Simulation summary

gallium on the silicon site near the interface of SiO2 on polar-face GaN, GaN(000-1)/a-SiO2, N face, interface 2, 5.7 Å into a-SiO2, site coordinated by 4 O / hybrid DFT (HSE06) (remark: one site in one model; this method missed its lab check) / Fermi contact coupling of 17O at the atom carrying the most spin, charge state 0: -48.2 MHz